Compound & Space group & System & Method & Remark & Result \\
\hline
HfAlC2 & P4/mmm & - & DFT-PBE & - & formation energy -0.10 eV per atom \\
Fe2Co3Pt3 & #69 & - & MACE-MPA-0 (machine-learned potential) & - & volume 13.3 Å³ per atom \\
LaSbIn2O6 & #164 & at 6 GPa & DFT (LDA) & - & calculated smallest direct gap 2.312 eV \\
Hf4ZrCN4 & R3m & - & DFT-PBEsol & - & calculated band gap 0.00 eV \\
MnVC2 & #187 & -2% uniaxial strain along [0001] & DFT (LDA) & - & volume 8.0 Å³ per atom \\
cubic strontium titanium oxide & - & -2% biaxial strain in the (111) plane & DFT-PBEsol & - & energy relative to the unstrained cell 11.90 meV/atom; mean in-plane stress, positive in tension -7.979 GPa \\
DyCrSe3 & #62 & - & DFT-PBE & - & lattice constant a 8.381 Å; lattice constant b 3.876 Å; lattice constant c 13.21 Å \\
PtWSe4 & P3m1 & - & DFT-PBEsol & doubtful: it includes the strain energy of another functional's geometry & formation energy -0.22 eV per atom \\